GGA-PBE run on NiCoGeSi [P2_1], (100) slab, 9.2 Å thick finished: electron work function = 4.67 eV
GGA-PBEsol run on NbNiO4 [P2/c], (001) slab, 5.0 Å thick finished: maximum atom-resolved spin moment = 0.642 μB
DFT-LDA run on Zn3Cd3S4Se2 [P3m1], substitutional Al impurity at the Cd site (AlCd) (site 2 of 3), 1 in every 9 substituted (remark: doubtful: it includes the strain energy of another functional's geometry) finished: substitution energy = 0.12 eV
GGA-PBEsol run on WGeSi, (001) film, about 12 Å thick ({110} on the underlying tetragonal axes) finished: unit-cell parameter a = 4.609 Å, b lattice parameter = 8.012 Å, mean nearest-neighbour distance = 2.561 Å, out-of-plane distance between the outermost atoms = 9.707 Å
PET-MAD-S 1.6 (machine-learned potential) run on TiZrSi2 [Pmn2_1], (100) slab, 5.6 Å thick finished: surface formation energy = 1.97 J m⁻²
HSE06 hybrid DFT run on 2H-SnS2 [P-3m1] finished: theoretical VBM–CBM gap = 2.12 eV [experiment: band gap 2.1 eV (n-type)]
HSE06@PBE run on Zn3STe2 [Cm], (010) slab, 18.9 Å thick finished: theoretical VBM–CBM gap = 1.92 eV
r2SCAN meta-GGA run on simple cubic Ge [Pm-3m], (111) surface, 4.6 Å film finished: surface formation energy = 0.67 J m⁻² [experiment: Ge (Fd-3m): surface energy 1.06 J/m² ((111) face, near liquid nitrogen temperature)]
DFT-LDA run on gamma-Ta2Ba4O9 [P6_3/m], neutral Ba monovacancy (VBa) (site 3 of 3), 30-atom simulation cell finished: total spin magnetic moment of the cell = 2 μB, maximum atom-resolved spin moment = 0.135 μB
WC run on Co4Pt2TiNiAl8 [Imm2] (remark: doubtful: it includes the strain energy of another functional's geometry) finished: Co2PtNiAl4–Co2PtTiAl4 mixing energy (Amm2 endmembers as reference) = 2.029 meV atom⁻¹
GGA-PBEsol run on Sc4InN5 [C2/m] finished: minimum optical phonon frequency ω_min at the Γ point (imaginary modes negative) = 128.3 cm⁻¹
GGA-PBEsol run on SnAlN2Br, (100) surface slab, thickness ≈ 7 Å, indices referred to the ordered cell, Cl substituted for the outermost Br finished: mean nearest-neighbour distance = 1.985 Å, out-of-plane distance between the outermost atoms = 5.963 Å, nearest-neighbour separation between a substitutional atom and the host film = 2.388 Å
r2SCAN meta-GGA run on GaSc2N3 [Cmc2_1] finished: average ε_∞ = 6.488, direction-averaged n(0) = 2.547
GGA-PBEsol run on CdHgTe2 [P3m1], (11-20) surface, 4.6 Å film finished: theoretical VBM–CBM gap = 1.90 eV
DFT-LDA run on PtAu [P4/mmm] (remark: doubtful) finished: average DOS within approximately ±0.4 eV of the Fermi level = 0.795 states/eV per atom
PBE+D3 run on Si3GeC2 [Cc], (010) slab, 10.1 Å thick (remark: doubtful: the gap is so narrow that the bands may be crossed or inverted) finished: theoretical direct band gap = 0.582 eV
DFT-LDA run on PdPb2 [I4/mcm], (100) surface, 10.5 Å film finished: electron work function = 4.17 eV
GGA-PBE run on CsI [Fm-3m], (110) surface, 11.1 Å film finished: mean nearest-neighbour distance = 3.803 Å, distance between the top and bottom atomic planes of the slab = 8.219 Å, shortest nearest-neighbor distance = 3.790 Å
WC run on In3PAsSb [Cm], (010) slab, 8.7 Å thick finished: electron affinity (EA) = 3.71 eV
PBE0@PBE run on AlInN2 [P3m1], (11-20) slab, 6.6 Å thick finished: electron affinity (EA) = 3.62 eV
HSE06@PBE run on ferroelectric lithium niobate [R3c], (11-20) slab, 7.7 Å thick finished: theoretical VBM–CBM gap = 4.75 eV [experiment: bulk LiNbO3 (R3c): band gap 4.0 eV (approximate value)]
GGA-PBE run on Al3ScC3 [P6_3/mmc], neutral C monovacancy (VC) (3-fold site), 56-atom cell, μ_i = μ_i(pure element) (remark: doubtful) finished: formation energy = 1.61 eV
HSE06@PBE run on SiGe [C2/c], (001) slab, H-terminated 11.1 Å slab finished: theoretical VBM–CBM gap = 1.75 eV [experiment: Si0.5Ge0.5 (alloy, amorphous): optical gap 1.43 eV (film, hydrogenated a-Si,Ge:H, about 50 at.% Ge, magnetron sputtered, Tauc plot)]
GFN1-xTB (tight binding) run on SiGe3 [P-4m2] finished: B_0 = 73 GPa
PW91 run on NbTiSi4 [F222], substitutional Hf impurity at the Ti site (HfTi), 1 in every 6 substituted finished: average DOS within approximately ±0.4 eV of the Fermi level = 0.271 states/eV per atom
GGA-PBEsol run on chalcopyrite copper indium diselenide finished: unit-cell parameter a = 5.762 Å, lattice constant c = 11.60 Å, ρ_calc = 5.801 g/cm^3, mean nearest-neighbour distance = 2.449 Å, shortest nearest-neighbor distance = 2.393 Å [experiment: a = 5.782, c = 11.62 Å (tetragonal), density 5.77 g/cm³ (chalcopyrite)]
GGA-PBE run on Al3NiRu [I4mm], (110) slab, 8.6 Å thick finished: theoretical VBM–CBM gap = 0.00 eV
GGA-PBEsol run on Al2PAs [Pmn21] finished: ρ_calc = 3.065 g/cm^3, mean nearest-neighbour distance = 2.390 Å, unit-cell parameter a = 3.943 Å, b lattice parameter = 7.892 Å, lattice constant c = 5.567 Å, avg. distance from Al to its 4 NNs = 2.414 Å
GGA-PBE run on MnZn3 [P63/mmc], (0001) surface, 6.5 Å film finished: mean nearest-neighbour distance = 2.716 Å, distance between the top and bottom atomic planes of the slab = 4.587 Å, shortest nearest-neighbor distance = 2.703 Å
HSE06@PBE run on Cd2TeSe [Cm] finished: theoretical VBM–CBM gap = 1.16 eV
GGA-PBEsol run on Ag2BrI [R3m], (11-20) surface, 8.9 Å film finished: electron affinity (EA) = 4.19 eV
GGA-PBE run on GaAl2P3 [Cm] finished: unit-cell parameter a = 20.18 Å, b lattice parameter = 3.889 Å, lattice constant c = 6.388 Å, β (conventional cell) = 90.01 deg